First-principles data

| Crystal | Case | Functional | Remark | Closest bonding distance of adsorbate Zn to surface Co [Å] | Closest bonding distance of adsorbate C to surface Co [Å] | Largest change in zinc-carbon bond length on adsorption [Å] | Largest change in carbon-hydrogen bond length on adsorption [Å] |
|---|---|---|---|---|---|---|---|
| ZnMe2 adsorbed on bare Co(0001) | adsorbed as the whole molecule, 1.19 per square nanometre | r²SCAN+rVV10 | at best metastable, as a reacted form is lower in r2SCAN+rVV10 | 2.51 | 2.07 | 0.249 | 0.025 |